DFT results

Formula; Symmetry; Case; Method; Remark; Result; lab value
surface reaction NH3(ads) + I(ads) → NH2(ads) + HI(ads) on Mo(321); -; -; r2SCAN+rVV10//rev-vdW-DF2; not checked against measurements; surface reaction energy ΔE, each adsorbate in its own cell 1.28 eV; -
anatase (titania); -; H incorporated on the O sublattice; HSE06 + a hydrogenic model with r2SCAN's band mass; "the host's gap is unsure; this method missed its lab check"; "E(+1/0) - E_VBM 3.68 eV; E_CBM - E(+1/0) 0.00 eV"; TiO2 (phase not stated): defect level below the conduction band 20 meV (for H, shallow donor)
aluminum-doped 4H-SiC (P6_3mc) containing 3.0×10²¹ cm⁻³ of substitutional Al_C (6.25% of that sublattice); -; ordered neutral h-site dopants, 4 Si neighbors, undoped-host lattice (r2SCAN), site sym. 3m, w/o SOC; LAK on r2SCAN geometries; "not checked against measurements; another form is close in energy, and other methods may prefer it"; "calculated mean energy of the lowest minority-spin impurity band in the gap (above the valence band edge) 0.60 eV; calculated bottom of the lowest minority-spin impurity band in the gap (above the valence band edge) -0.04 eV; calculated top of the lowest minority-spin impurity band in the gap (above the valence band edge) 1.15 eV; occupancy of the lowest minority-spin impurity band in the band gap 100 %; share on Al of the lowest minority-spin impurity band in the gap 20 %; site-projected weight on the neighbors of Al (lowest in-gap impurity band, minority spin) 35 %"; -
bare (001) surface of C54-TiSi2; -; "C atom (bonded to H and 2 C; 3.0 Å above the adsorbate-free surface's top heavy atom) of intact adsorbed pyridine, areal coverage of 0.64 per square nanometer"; RPBE ΔSCF on r2SCAN+rVV10 geometries; "not checked against measurements; the thin slab distorts; the surface is metastable, as it has a lower form"; core-level C 1s binding-energy shift (relative to C bonded to H and 2 C in gaseous pyridine, 1.39 and 1.39 Å from its heavy neighbours, after adding the adsorbate-free surface's work function) -2.97 eV; -
bare Ag(111); -; ordered monolayer of the phosphonic acid C10H6F17O3P (R-PO(OH)2 → RPO3H* + ½ H2, R = 1H,1H,2H,2H-perfluorodecyl), 3.47 molecules per nm², 1 per cell; rev-vdW-DF2; this kind of calculation missed its lab check; height of the monolayer's topmost atom above that of the uncoated surface, excluding hydrogen atoms 15.3 Å; -
gas-phase dissociative electron attachment e⁻ + BCl2(OPh) → BCl2 + OPh⁻; -; -; B2GP-PLYP-D3(BJ)//ωB97X-D3(BJ); not checked against measurements; thermodynamic threshold energy at 0 K 2.69 eV; -
gaseous C2F5CN⁻; -; doublet, much stretched, anion of: pentafluoropropionitrile; ωB97X-D3(BJ); -; "algebraically smallest Hirshfeld charge of an individual fluorine atom -0.46 e; Hirshfeld charge of the most positive fluorine atom -0.09 e; algebraically smallest Hirshfeld charge of an individual carbon atom -0.03 e; Hirshfeld charge of the most positive carbon atom 0.18 e; N partial atomic charge (Hirshfeld) -0.30 e; minimum F atomic spin population (Hirshfeld) 0.01"; -
a-In–Ga–Zn–O with cation ratio In:Ga:Zn = 2:2:1; -; O atom (bonded to 2 In and 1 Ga at 1.84 to 2.22 Å), sample 3, generated by quenching, no defect introduced; r2SCAN with semicore states; "such values missed their lab check; a learned potential made the glass"; NQCC C_Q for ¹⁷O 5.53 MHz; -
OH-terminated amorphous SiO2 (4.1 OH nm⁻²); -; "H2O adsorbed on a full inhibitor layer of 2,2,6,6-tetramethyl-3,5-heptanedione (enol) (bound by Hthd + OH* → C11H19O2* + H2O; 1.4 per nm²), 1.45 nm² slab cell, gas phase at 10 Pa"; transition-state theory on optB88-vdW//r2SCAN+rVV10; "r2SCAN+rVV10 missed its lab check on layers' densities and losses; one patch of a glass that a learned potential made; the reference surface relaxed to a lower form; the slab has a lower form"; log₁₀ of the equilibrium fractional surface coverage of the undissociated molecule at 250 °C, reactions excluded -7.2; -
reaction Sc(cyclo[C(CH2)CHCHCHCH])* → Sc* + cyclo[C(CH2)CHCHCHCH]* on Al/Sc-terminated Al3Sc(111) precovered with 12.1 N per nm²; -; 1.16 nm² surface supercell; harmonic transition-state theory on r2SCAN+rVV10//rev-vdW-DF2; "the same calculation in rev-vdW-DF2 missed its lab check on clean surfaces' barriers; the surface itself rearranges; the layer rearranges into a higher form than its reference, and a lower one may exist; the layer rearranges into a lower form than its reference; the layer has a lower arrangement that the search missed; counts from the reactant's rearranged layer; the top may be too high, as its layer is in a higher form than the reactant's; may include a further rebuilding of the surface"; log10 of the reverse rate coefficient in s⁻¹ per surface site at 300 °C, for unit coverages of the reacting species -14.4; -
boron-doped wurtzite AlN (8.33% of cation sites); -; (0001) film, +3% epitaxial strain, one Al44B4N48 SQS supercell; DFT (r2SCAN); not checked against measurements; "ε_⊥^S (static, E ⊥ c) 9.13; static relative permittivity ε_r along c at constant strain 10.15"; -
orthorhombic Y3Zn11; No. 71; r2SCAN-optimized geometry with lattice parameters a < b < c; LAK + Boltzmann transport with a constant mean free path; not checked against measurements; "orbital contribution to the transverse MR ratio (3-axis avg., B·λ = 100 T·nm) 3.4 %; orbital contribution to the transverse MR ratio (3-axis avg., B·λ = 1000 T·nm) 78 %; longitudinal orbital MR ratio [ρ(B) − ρ(0)]/ρ(0) at Bℓ = 100 T nm, three-axis mean 1.4 %; longitudinal orbital MR ratio [ρ(B) − ρ(0)]/ρ(0) at Bℓ = 1000 T nm, three-axis mean 26 %"; -
atomic Cl adsorbed on TiN(111), with a full layer of O in the places of the next N; -; surface concentration 1.08E14 cm-2; rev-vdW-DF2; "not checked against measurements; an idealized termination; a bond of the surface opens"; "electronic adsorption energy ΔE_ads, exothermic negative -3.36 eV; adsorption energy with respect to 1/2 Cl2(g) -1.94 eV"; -
β-silicon nitride; -; C incorporated on the Si sublattice, charge -1, spin 1/2, about C1 symmetry, nucleus: Si with 4 N at 1.72 to 1.77 Å, 3.0 Å from the atom with the most spin; DD-PBE0 on HSE06 geometries; this charge is never the stable one; atomic spin population (Voronoi partitioning) 0.023 electrons; -
MeOH adsorbed on Si(111), with one H on each top Si atom; -; coverage 0.87 × 10¹⁴ cm⁻², molecular state; r2SCAN+rVV10; -; "nearest nonbonded approach of adsorbate H to surface H 2.07 Å; largest Δr(C–H) upon adsorption 0.002 Å; largest Δr(O–H) upon adsorption 0.002 Å; largest Δr(C–O) upon adsorption 0.001 Å"; -
bare Ru(0001) surface; -; "reaction Ru(dmbd)(CO)3 → Ru(dmbd)(CO)2* + CO* (Ru(dmbd)(CO)3 = tricarbonyl(2,3-dimethylbutadiene)ruthenium) at a full inhibitor layer of pyridine (bound by pyridine → pyridine*; 2.5 per nm²), 1.57 nm² surface unit cell"; rev-vdW-DF2//r2SCAN+rVV10; "not checked against measurements; other bonds change too; the inhibitors move aside, over an unknown barrier"; reaction energy to the adsorbed products, relative to the separated reactants -2.41 eV; -
gaseous MoCl5(SMe2); -; name: pentachloro(dimethyl sulfide)molybdenum; ωB97M-V without VV10//ωB97X-D3(BJ); not checked against measurements; static isotropic electronic polarizability α_iso 25.8 Å3; -
gaseous Te(CF3)⁺; -; cation of: (trifluoromethyl)tellurium; ωB97M-V//ωB97X-D3(BJ); -; lowest-energy spin multiplicity 3; -
Al-substituted In2O3 (Ia-3, 1.56% of In atoms replaced, dopant density 4.8×10²⁰ cm⁻³); -; periodic array of neutral dopants, site beside 6 O, at the undoped r2SCAN lattice, a competing form, moved to the site beside 6 O, site symmetry 2; DFT (r2SCAN); not checked against measurements; "energy relative to the preferred form with site symmetry -3 0.21 eV; average Al nearest-neighbor distance 2.007 Å; shortest nearest-neighbour bond length at the aluminum atom 1.943 Å; longest Al nearest-neighbor bond length 2.071 Å; deviation of the aluminum position from the ideal site 0.01 Å"; -
La-incorporated HfO2/SiO2 on Si(001); -; mean line of the regular Si atoms inside the Si in a stack; r2SCAN ΔSCF on HSE06 geometries; one small model of the interface; Si 2p core-electron binding energy (CEBE) from the Si VBM, with one-line calibration to experiment 99.28 eV; -
wurtzite-type AlN with calcium substituted on 8.33% and zirconium on 8.33% of the cation sites; -; (0001) film, -3% epitaxial strain, one Al40Ca4Zr4N48 SQS supercell; r2SCAN+rVV10; -; "average AIM (Bader) charge of Al 2.50 e; average AIM (Bader) charge of Ca 1.42 e; average AIM (Bader) charge of Zr 2.28 e; average AIM (Bader) charge of N -2.39 e"; -
c-[CH2CHCHCHCHCH] adsorbed on RuAl(100) with Al termination; -; -; RPBE//rev-vdW-DF2; the same calculation in rev-vdW-DF2 missed its lab check; reaction energy of formation from gaseous CH4 and gaseous H2 6.87 eV; -
OH-terminated amorphous Al2O3 (7.2 OH nm⁻²); -; "reaction [C4H12NSi]* + Mo(cht)(CO)3 → [C4H12NSi]Mo(cht)(CO)2* + CO (Mo(cht)(CO)3 = tricarbonyl(cycloheptatriene)molybdenum) at a full inhibitor layer of bis(dimethylamino)dimethylsilane (bound by SiMe2(NMe2)2 + H* → SiC4H12N* + C2H7N; 1.8 per nm²), less one molecule per cell,, 1.11 nm² surface unit cell"; ωB97M-V//r2SCAN+rVV10; "not checked against measurements; from a constrained structure, not a true saddle; one patch of a glass that a learned potential made; the constraint may raise the top; the slab has a lower form"; "ΔE‡ relative to the separated reactants 0.49 eV; activation energy from the adsorbed state 1.59 eV"; -
AlH(CH3)F on Al/Ir-terminated IrAl(110); -; -; optB88-vdW//rev-vdW-DF2; "the same calculation in rev-vdW-DF2 missed its lab check on binding energies; a bond is so stretched that an adsorbate may be little more than its pieces"; "harmonic ΔG_ads at 200 °C, 10 Pa -1.73 eV; harmonic ΔG_ads at 300 °C, 10 Pa -1.46 eV; harmonic ΔG_ads at 400 °C, 10 Pa -1.20 eV"; -
•Si≡O_3 centre near the Si(001)/SiO2 interface (model 2); -; 2.6 angstroms inside the SiO2 (amorphous) from interface 1; HISS; "one site in one model; one charge is only metastable; the same calculation in HSE06 missed its lab check"; defect level (0/-1) above E_V of silicon 1.85 eV; -
the aqueous cleavage of the In-O bond of In(OH)2(H2O)-OGa(OH)2(H2O) (a cluster model of an oxide of In, Ga, Zn or Sn, such as IGZO or ITO) by H3PO4; -; 3 further explicit waters, etchant at 1 mol/L, a path on which the metal first binds the new group; PBE0-D3(BJ)/SMD//B3LYP-D4; "this method missed its lab check; the change with temperature is unreliable; the metal has fewer neighbors than in many solids, so may react far more easily than its film; the metal may hold too few waters; ωB97M-V's barriers on metals are below measured ones; forms with a further bridge, which can be much lower, were left out"; "log10 of the Eyring rate constant per bond (s⁻¹) at 80 °C and 1 M etchant 7.0; log10 of the Eyring rate constant per bond (s⁻¹) at 160 °C and 1 M etchant 8.1"; -
dissociative attachment of a free electron to CHFBrI (gas phase, products CHBrI⁻ and F); -; -; B2GP-PLYP-D3(BJ)//ωB97X-D3(BJ); not checked against measurements; thermodynamic threshold energy at 0 K 2.70 eV; -
gas-phase reaction IrF3 → IrF2 + F; -; -; a collision-limit estimate on PBE0-D3(BJ) with Lindemann falloff; not checked against measurements; log10 of the upper-bound rate coefficient in s⁻¹ (300 °C, 100 Pa N2 buffer gas) -14.6; -
amorphous HfO2 on amorphous Al2O3; -; "O vacancy (charge -2; 0.5 Å into the amorphous Al2O3 from the interface; nearest its centre are Al at 1.5 Å, Hf at 2.1 Å and Al at 2.3 Å) in a stack"; PBEsol on HSE06 geometries; "atoms' shifts narrowly missed their lab check; one small model of the interface"; "initial-state shift in the 1s binding energy of one oxygen atom caused by the defect centered 3.4 Å away -0.39 eV; initial-state O 1s core-electron binding energy shift (ΔCEBE) induced by the defect on one atom lying 3.5 Å from its centre, the lower in value of 2 classes at that radius -0.26 eV; initial-state contribution to the defect-induced O 1s binding-energy shift ΔE_B of an individual atom 3.5 Å from the defect center (algebraically higher of 2 distinct shifts at that distance) -0.20 eV; initial-state shift in the 4f binding energy of one hafnium atom caused by the defect centered 3.6 Å away -0.27 eV; initial-state shift in the 1s binding energy of one oxygen atom caused by the defect centered 3.6 Å away -0.43 eV"; -
B in place of one Cu atom in the top plane of the Cu(111) surface; -; -; rev-vdW-DF2; -; "vertical offset of B above the highest atoms of the clean substrate -0.43 Å; B offset from the lattice site 0.60 Å; nearest B–Cu separation 2.13 Å; net charge on boron (Bader partitioning) -0.25 e; largest atomic displacement in the host lattice 0.25 Å"; -
cubic Al (aluminum); No. 225; freestanding 1.15 nm (111) film, 5 layers of atoms, upper face decorated with ordered nitrogen adatoms (7.3 nm⁻²), J ∥ [10-1], T = 300 K; PBEsol on rescaled r2SCAN geometries; not checked against measurements; "Sharvin conductance per unit width with E_F shifted by -0.2 eV 10.1 G₀/nm; Sharvin conductance per unit width with E_F shifted by -0.1 eV 10.9 G₀/nm; Sharvin conductance per unit width with E_F shifted by +0.1 eV 11.1 G₀/nm; Sharvin conductance per unit width with E_F shifted by +0.2 eV 10.6 G₀/nm"; -
a free-standing (110) film of 8 cation layers cut from polar orthorhombic (Pca21) Hf0.5Zr0.5O2; -; polar axis c, Hf and Zr in alternate planes, at +1.5% biaxial strain, bare; HSE06 on r2SCAN+rVV10 geometries; not checked against measurements; "surface formation energy (mean of both faces, relative to the equally strained crystal) 1.52 J m⁻²; energy relative to the unstrained bulk monoclinic (P21/c) phase 535.3 meV per cation; E_rel of the parent bulk at equal strain (ref. unstrained bulk m-phase, P21/c) 86.7 meV per cation; vacuum-level difference ΔE_vac between the two sides (absolute value) 0.00 eV"; -